| compound | case | theory | remark | result |
|---|---|---|---|---|
| protonolysis reaction WCl6(g) + PH3(g) → W(PH2)Cl5(g) + HCl(g) | - | r2SCAN-D4//ωB97X-D3(BJ) | the same calculation in ωB97M-V missed its lab check on activation energies | Δ‡H at 298 K (singlet PES, referenced to separated reactants) 131.1 kJ/mol |
| vapor-phase ligand metathesis of SiBr4 with Ga(CH3)3 giving SiBr3CH3 and Ga(CH3)2Br | - | ωB97M-V//ωB97X-D3(BJ) | not checked against measurements | Δ‡H at 298 K (singlet PES, referenced to separated reactants) 101.7 kJ/mol |
| the gas-phase ligand exchange Rh(hfac)(CO)2 + SiH2Cl2 → RhH(CO)2 + SiHCl2OC(CF3)(CHC(CF3)(O)) | hfac: hexafluoroacetylacetonate | PW6B95-D3(BJ)//ωB97X-D3(BJ) | not checked against measurements; the saddle lies below the separated products | Δ‡H at 298 K (singlet PES, referenced to separated reactants) 78.6 kJ/mol |
| protonolysis reaction GeCl(OH)3(g) + H2O(g) → Ge(OH)4(g) + HCl(g) | - | PBE0-D3(BJ)//ωB97X-D3(BJ) | the same calculation in ωB97M-V missed its lab check on activation energies | Δ‡H at 298 K (singlet PES, referenced to separated reactants) 37.0 kJ/mol |
| the gas-phase ligand exchange Mo(CH2CHCH2)4 + Al(CH3)3 → Mo(CH2CHCH2)3(CH3) + Al(CH2CHCH2)(CH3)2 | - | PBE0-D3(BJ)//ωB97X-D3(BJ) | not checked against measurements; part of the path wasn't followed, so the barrier may be higher | Δ‡H at 298 K (singlet PES, referenced to separated reactants) 69.8 kJ/mol |
| the gas-phase ligand exchange MoBr4 + SiCl4 → MoBr3Cl + SiBrCl3 | - | ωB97M-V//ωB97X-D3(BJ) | not checked against measurements; a lower saddle may exist | TS enthalpy relative to isolated reactants (triplet surface, T = 298 K) 109.3 kJ/mol |
| reaction of RuCl4 with SiH2Cl2 to form Ru(SiHCl2)Cl3 and HCl in the gas phase | - | CCSD(T)//ωB97X-D3(BJ) | not checked against measurements; a ground state's spin is unsure; part of the path wasn't followed, so the barrier may be higher; its basis overbinds saddles with such heavy atoms, so the barrier is probably too low | Δ‡H at 298 K (singlet PES, referenced to separated reactants) 59.8 kJ/mol |
| protolytic ligand exchange Rh(Me-amd)(CO)2 + CH3SH → Rh(CH3S)(CO)2 + HMe-amd in the gas phase | HMe-amd: N,N'-dimethylacetamidine, Me-amd: N,N'-dimethylacetamidinate | PW6B95-D3(BJ)//ωB97X-D3(BJ) | the same calculation in ωB97M-V missed its lab check on activation energies; the saddle lies below the separated products | Δ‡H at 298 K (singlet PES, referenced to separated reactants) 18.7 kJ/mol |
| protonolysis reaction RuOClF3(g) + HCl(g) → RuOCl2F2(g) + HF(g) | - | CCSD(T)//ωB97X-D3(BJ) | the same calculation in ωB97M-V missed its lab check on activation energies; its basis overbinds saddles with such heavy atoms, so the barrier is probably too low | Δ‡H at 298 K (singlet PES, referenced to separated reactants) 27.5 kJ/mol |
| protonolysis reaction Ga(C2H5)I2(g) + HI(g) → GaI3(g) + C2H6(g) | - | CCSD(T)//ωB97X-D3(BJ) | the same calculation in ωB97M-V missed its lab check on activation energies; its basis overbinds saddles with such heavy atoms, so the barrier is probably too low | Δ‡H at 298 K (singlet PES, referenced to separated reactants) 44.1 kJ/mol |
| the gas-phase abstraction Ir(EtCp)(CO)2 + OH → Ir(cyclo[C(CHCH3)CHCHCHCH])(CO)2 + H2O | - | r2SCAN-D4//ωB97X-D3(BJ) | the same calculation in ωB97M-V missed its lab check on activation energies | enthalpy of the doublet transition state relative to the separated reactants at 298 K -45.0 kJ/mol |
| gas-phase protolysis TiCpCl3 + HBr → TiCpBrCl2 + HCl | - | r2SCAN-D4//ωB97X-D3(BJ) | the same calculation in ωB97M-V missed its lab check on activation energies | Δ‡H at 298 K (singlet PES, referenced to separated reactants) 40.9 kJ/mol |